DFT results

- Cs2AgScCl6 (#123): DFT (PBEsol) a-axis length 5.102 angstrom, cell parameter along the c axis 10.90 angstrom, mass per unit volume 3.694 g/cm3, ⟨d_NN⟩ 2.688 angstrom, minimum first-shell distance around Sc 2.405 angstrom, d_max from Sc to its first coordination shell 2.551 angstrom
- Al3PAs2 (#156): DFT (PBE) a-axis length 3.999 angstrom, cell parameter along the c axis 19.59 angstrom, mass per unit volume 3.204 g/cm3, ⟨d_NN⟩ 2.431 angstrom
- smithsonite (ZnCO3) (R-3c), +1% uniaxial strain along [1-100]: DFT (PBEsol) a-axis length 4.687 angstrom, cell parameter along the c axis 14.82 angstrom, mass per unit volume 4.459 g/cm3, ⟨d_NN⟩ 1.452 angstrom, minimum first-shell distance around Zn 2.095 angstrom, d_max from Zn to its first coordination shell 2.116 angstrom [experimental value: unstrained ZnCO3 (calcite type (smithsonite), R-3c): a = 4.653, c = 15.025 Å (299 K, X-ray diffraction); unstrained ZnCO3 (trigonal, R-3c): density 4.44 g/cm³ (298 K)]
- In4Sn3Pb (#121): DFT (PBEsol) a-axis length 8.277 angstrom, cell parameter along the c axis 6.325 angstrom, mass per unit volume 7.839 g/cm3, ⟨d_NN⟩ 3.014 angstrom
- Mg2Cu2SiGeO8 (Imm2): DFT (PBEsol) a-axis length 5.737 angstrom, lattice constant b 5.932 angstrom, cell parameter along the c axis 8.058 angstrom, mass per unit volume 4.897 g/cm3, ⟨d_NN⟩ 1.808 angstrom, minimum first-shell distance around Si 1.667 angstrom
- CdZn3S2Se2 (#156), ε_biax = -3.6% in the (0001) plane: DFT (PBE) a-axis length 3.872 angstrom, cell parameter along the c axis 13.63 angstrom, mass per unit volume 4.976 g/cm3, ⟨d_NN⟩ 2.412 angstrom, minimum first-shell distance around Cd 2.535 angstrom, d_max from Cd to its first coordination shell 2.590 angstrom
- Ta2O5 (tantalum(V) oxide) (#59), ε_biax = -1.2% in the (001) plane: DFT (PBEsol) a-axis length 3.799 angstrom, lattice constant b 12.86 angstrom, cell parameter along the c axis 3.895 angstrom, mass per unit volume 7.713 g/cm3, ⟨d_NN⟩ 1.894 angstrom, minimum first-shell distance around Ta 1.858 angstrom [experimental value: unstrained Ta2O5 (phase not stated): density 8.2 g/cm³ (printed as specific gravity)]
- Sr2TiSnO6 (#225): DFT (PBEsol) a-axis length 7.951 angstrom, mass per unit volume 5.786 g/cm3, ⟨d_NN⟩ 2.124 angstrom
- CdZn2O3 (#156): r2SCAN meta-GGA a-axis length 3.316 angstrom, cell parameter along the c axis 8.356 angstrom, mass per unit volume 6.076 g/cm3, ⟨d_NN⟩ 1.997 angstrom
- LuPb2VO6 (#123): r2SCAN meta-GGA a-axis length 4.127 angstrom, cell parameter along the c axis 7.940 angstrom, mass per unit volume 9.039 g/cm3, ⟨d_NN⟩ 2.133 angstrom
- PdHfO3 (R-3), +3% uniaxial strain along [0001]: DFT (PBE) a-axis length 5.445 angstrom, cell parameter along the c axis 15.23 angstrom, mass per unit volume 8.485 g/cm3, ⟨d_NN⟩ 2.086 angstrom, minimum first-shell distance around Hf 2.038 angstrom, d_max from Hf to its first coordination shell 2.194 angstrom
- MgZrO3 (magnesium zirconate) (#148), at 3 GPa: DFT (PBEsol) a-axis length 5.300 angstrom, cell parameter along the c axis 13.94 angstrom, mass per unit volume 4.803 g/cm3, ⟨d_NN⟩ 2.029 angstrom, average Zr-site bond length (6 nearest neighbors) 2.104 angstrom
- Hf4Zr3N7 (#166), -1% axial strain in the [0001] direction: DFT (PBEsol) a-axis length 3.203 angstrom, cell parameter along the c axis 54.28 angstrom, mass per unit volume 11.21 g/cm3, ⟨d_NN⟩ 2.240 angstrom, minimum first-shell distance around Hf 2.220 angstrom, d_max from Hf to its first coordination shell 2.257 angstrom
- In3Ag5O4 (#12), at 2 GPa: DFT (PBE) a-axis length 11.47 angstrom, lattice constant b 7.644 angstrom, cell parameter along the c axis 6.226 angstrom, mass per unit volume 6.714 g/cm3, ⟨d_NN⟩ 2.123 angstrom, minimum first-shell distance around In 2.218 angstrom
- ordered CoSi0.25Ge0.75 (#146), ε_biax = +2% in the (0001) plane: DFT (PBE) a-axis length 6.633 angstrom, cell parameter along the c axis 7.794 angstrom, mass per unit volume 8.081 g/cm3, ⟨d_NN⟩ 2.348 angstrom, minimum first-shell distance around Ge 2.399 angstrom, d_max from Ge to its first coordination shell 2.933 angstrom
- FeMnCdPb (#99), at 6 GPa: DFT (PBEsol) a-axis length 3.330 angstrom, cell parameter along the c axis 5.883 angstrom, mass per unit volume 10.96 g/cm3, ⟨d_NN⟩ 2.758 angstrom, minimum first-shell distance around Pb 2.767 angstrom, d_max from Pb to its first coordination shell 3.330 angstrom